{"compound": "amorphous SiO2 with 4.1 OH per nm²", "system": "bis(ethylcyclopentadienyl)ruthenium adsorbed on a full inhibitor layer of HCOOH (bound by HCOOH + OH* → CHO2* + H2O; 4.1 per nm²), 1.45 nm² cell", "method": "HSE06-D3(BJ)//r2SCAN+rVV10", "remark": "not checked against measurements; one patch of a glass that a learned potential made; the slab has a lower form", "adsorption energy of the intact molecule, negative when bound [eV]": -0.89}
{"compound": "bare Ru(0001)", "system": "tricarbonyl(cycloheptatriene)molybdenum adsorbed, 1.01 nm² cell", "method": "r2SCAN+rVV10", "remark": "the adsorbed molecule has a nearly broken bond", "adsorption energy of the intact molecule, negative when bound [eV]": -5.19}
{"compound": "bare W(110)", "system": "Mo(C6H6)2 adsorbed on a full inhibitor layer of aniline (bound by aniline → C6H6N* + ½ H2; 2.0 per nm²), 1.48 nm² cell", "method": "optB88-vdW//r2SCAN+rVV10", "remark": "not checked against measurements; a structure isn't fully relaxed", "adsorption energy of the intact molecule, negative when bound [eV]": -0.98}
{"compound": "bare TiN(100)", "system": "MoOF4 adsorbed on a full inhibitor layer of acetylacetone (enol) (bound by Hacac → C5H7O2* + ½ H2; 3.4 per nm²), less one molecule per cell,, 1.78 nm² cell", "method": "rev-vdW-DF2//r2SCAN+rVV10", "remark": "not checked against measurements; its electronic state is in doubt", "adsorption energy of the intact molecule, negative when bound [eV]": -2.81}
{"compound": "amorphous Si3N4 surface with 4.3 NH2 nm⁻² and 4.3 NH nm⁻²", "system": "tricarbonyl(2,3-dimethylbutadiene)ruthenium adsorbed on a full inhibitor layer of acetylacetone (enol) (bound by Hacac + NH2* → C5H7O2* + NH3; 3.4 per nm²), less one molecule per cell,, 1.16 nm² cell", "method": "optB88-vdW//r2SCAN+rVV10", "remark": "not checked against measurements; one patch of a glass that a learned potential made; the slab has a lower form", "adsorption energy of the intact molecule, negative when bound [eV]": -1.08}
{"compound": "amorphous Al2O3 with 7.2 OH per nm²", "system": "tricarbonyl(cycloheptatriene)molybdenum adsorbed on a full inhibitor layer of (dimethylamino)trimethylsilane (bound by SiMe3(NMe2) + H* → SiC3H9* + C2H7N; 2.7 per nm²), less one molecule per cell,, 1.11 nm² cell", "method": "optB88-vdW//r2SCAN+rVV10", "remark": "not checked against measurements; one patch of a glass that a learned potential made; the slab has a lower form", "adsorption energy of the intact molecule, negative when bound [eV]": -1.19}
{"compound": "amorphous HfO2 with 6.7 OH per nm², carrying the product of O-H* + RuCp2 → O-Ru(C5H5)* + CpH", "system": "H2 adsorbed, 1.19 nm² cell", "method": "HSE06-D3(BJ)//r2SCAN+rVV10", "remark": "not checked against measurements; one patch of a glass that a learned potential made; the reference surface relaxed to a lower form", "adsorption energy of the intact molecule, negative when bound [eV]": -0.27}